Q: What does transition-state theory on optB88-vdW//r²SCAN+rVV10 give for the reaction HfCp(NMe2)3 → Hf(C5H5)(NMe2)2* + NMe2* (HfCp(NMe2)3 = (cyclopentadienyl)tris(dimethylamido)hafnium) at a full inhibitor layer of acetylacetone (enol) (bound by Hacac → C5H7O2* + ½ H2; 2.7 per nm²) on bare (111) face of copper (1.48 nm² cell, gas at 10 Pa) (remark: not checked against measurements; a structure isn't fully relaxed; from a constrained structure, not a true saddle; the final products' energy is unknown; the inhibitors move aside, over an unknown barrier; with estimated vibrations)?
A: The log10 of the net rate per site in s⁻¹ at 150 °C, ignoring competing reactions is -22.8, the log10 of the net rate per site in s⁻¹ at 250 °C, ignoring competing reactions is -19.5 and the log10 of the net rate per site in s⁻¹ at 350 °C, ignoring competing reactions is -17.2.

Task: estimate the transition-state theory on rev-vdW-DF2//r²SCAN+rVV10 result for the reaction O-[C4H12NSi]* + AlMe2(OiPr) → O-AlMe(OiPr)* + [C4H12NSi]Me (AlMe2(OiPr) = isopropoxodimethylaluminium) at a full inhibitor layer of bis(dimethylamino)dimethylsilane (bound by SiMe2(NMe2)2 + H* → SiC4H12N* + C2H7N; 1.8 per nm²), less one molecule per cell, on amorphous Al2O3 with 7.2 OH per nm² (1.11 nm² cell, gas at 10 Pa) (remark: not checked against measurements; from a constrained structure, not a true saddle; one patch of a glass that a learned potential made; other bonds change too; the slab has a lower form; with estimated vibrations).
Answer: log10 of the net rate per site in s⁻¹ at 150 °C, ignoring competing reactions -7.6, log10 of the net rate per site in s⁻¹ at 250 °C, ignoring competing reactions -3.7 and log10 of the net rate per site in s⁻¹ at 350 °C, ignoring competing reactions -1.2

Task: estimate the transition-state theory on optB88-vdW//r²SCAN+rVV10 result for the reaction [CH3S]* + HfCp(NMe2)3 → NMe2* + [CH3S]Hf(C5H5)(NMe2)2 (HfCp(NMe2)3 = (cyclopentadienyl)tris(dimethylamido)hafnium) at a full inhibitor layer of methanethiol (bound by MeSH → CH3S* + ½ H2; 6.3 per nm²) on bare (0001) face of ruthenium (1.57 nm² cell, gas at 10 Pa) (remark: not checked against measurements; from a constrained structure, not a true saddle; the final products' energy is unknown; with estimated vibrations).
Answer: log10 of the net rate per site in s⁻¹ at 150 °C, ignoring competing reactions -36.5, log10 of the net rate per site in s⁻¹ at 250 °C, ignoring competing reactions -30.9 and log10 of the net rate per site in s⁻¹ at 350 °C, ignoring competing reactions -27.0

Q: What does transition-state theory on r²SCAN+rVV10 give for the reaction O-H* + Ru(EtCp)2 → O-Ru(EtCp)* + EtCpH (Ru(EtCp)2 = bis(ethylcyclopentadienyl)ruthenium) at a full inhibitor layer of butanethiol (bound by BuSH + OH* → C4H9S* + H2O; 5.7 per nm²), less one molecule per cell, on wurtzite-structure (B4) CoO(0001) with 5.7 bridging OH per nm², standing in for the native oxide of cobalt (1.40 nm² cell, gas at 10 Pa) (remark: not checked against measurements; a structure isn't fully relaxed; from a constrained structure, not a true saddle; the final products' energy is unknown; with estimated vibrations)?
A: The log10 of the net rate per site in s⁻¹ at 150 °C, ignoring competing reactions is -68.6, the log10 of the net rate per site in s⁻¹ at 250 °C, ignoring competing reactions is -55.7 and the log10 of the net rate per site in s⁻¹ at 350 °C, ignoring competing reactions is -46.9.